Compound	Space group	System	Method	Remark	Result
VNi7	P-6m2	on the lattice of HfNi7	GGA-PBEsol	-	G_Hill 68.58 GPa; E_VRH 179.5 GPa; C11 258.2 GPa; C12 110.4 GPa; C13 93.93 GPa; C33 295.7 GPa
Li4Cl2IBr	I-4	-	DFT-LDA	-	heat of formation -1.8 eV/atom
YNi4Si6	I-42m	-	HSE12s	-	density of states within about 0.4 eV of the Fermi energy 0.287 states/eV per atom
WVO4	I4_1md	-	DFT-LDA	doubtful: it includes the strain energy of another functional's geometry	heat of formation -2.6 eV/atom